Simulation summary

At the r2SCAN+rVV10 level, Sn_6 cluster on 1L-MoSe2 (energetically preferred 3D or upright adsorption geometry) shows a minimum Sn–Sn distance within the cluster of 2.87 Å, a distance to the nearest surface Se atom of 3.43 Å, a total Bader charge of the cluster of 0.14 e, a total Hirshfeld spin moment of the cluster of 0.0 Bohr magnetons and an E_adh, frozen free-cluster reference (positive = bound) of 0.71 eV. According to r2SCAN+rVV10, 4-atom Sn nucleus on an Ir(111) substrate (most stable flat-lying geometry) has a minimum Sn–Sn distance within the cluster of 3.18 Å, a distance to the nearest surface Ir atom of 2.64 Å, a total Bader charge of the cluster of 2.27 e, a total Hirshfeld spin moment of the cluster of 0.0 Bohr magnetons and an E_adh, frozen free-cluster reference (positive = bound) of 14.95 eV.